Computed values

formula, symmetry, functional, mean electron mass [m_e]
LaMnSbO6, P312, DFT (LDA), 1.12